r2SCAN on HSE06 geometries run on aluminum nitride (AlN), Os-for-Al substitution, charge -2, spin 3/2, about C3v symmetry, nucleus: Al with 4 N at 1.83 to 1.92 Å, 3.09 Å from the atom with the most spin, mean of 6 alike (remark: the isotropic part lacks core polarization) finished: isotropic component of the aluminum-27 hyperfine interaction = -2.25 MHz, ²⁷Al anisotropic hyperfine constant b (A∥ = a + 2b) = 0.62 MHz
DD-PBE0 on HSE06 geometries run on sapphire (alumina), Cl-for-O substitution neighboring a C-for-Al substitution, charge +1, spin 1/2, about C1 symmetry, nucleus: Al with 6 O at 1.83 to 1.97 Å, 2.71 Å from the atom with the most spin (remark: the isotropic part lacks core polarization) finished: isotropic component of the aluminum-27 hyperfine interaction = 36.6 MHz, ²⁷Al anisotropic hyperfine constant b (A∥ = a + 2b) = 2.44 MHz